{"compound": "ordered Ba0.5Ca0.5PtO3", "space_group": "Amm2, no. 38", "method": "LDA", "remark": "doubtful: it includes the strain energy of another functional's geometry", "energy of mixing from CaPtO3 and BaPtO3 in the Cmcm structure [meV/atom]": 34.60}